Formula; Space group; Theory; Energy of formation [eV/atom]
BaZnSn2Se6; P1; HSEsol; -0.86
L12 Ni3Cu; -; DFT-r2SCAN; 0.05